Task: estimate the r2SCAN+rVV10 result for an m-HfO2 (111) slab in vacuum (P21/c, 5 cation layers) (HCl coverage of 3 per 49 Å² on each side) (remark: not checked against measurements; sensitive to the arrangement of H; the k-mesh can miss a band edge).
Answer: electron affinity from the bulk CBM, averaged over both surfaces 4.50 eV

Q: What does one-shot HSE06 on r2SCAN+rVV10 orbitals and geometries give for a free-standing (101) slab of tetragonal (P42/nmc) Hf0.5Zr0.5O2 with 5 cation layers (indexing cell: 3.6 × 3.6 × 5.2 Å, cation order: alternating Hf/Zr planes, NH3 coverage: 3 per 45 Å² cell on each face) (remark: not checked against measurements; it may have no barrier to the lower form; sensitive to the arrangement of H; only metastable; the k-mesh can miss a band edge)?
A: The EA (bulk band edge, higher-vacuum-level surface) is -0.11 eV and the bulk-based EA of the surface with the lower E_vac is -0.19 eV.